{"formula": "SnPbPt10Si2", "sg": "Pmmm, No. 47", "xc": "DFT-PBEsol", "DOS near EF (about ±0.4 eV) [states/eV per atom]": 0.218}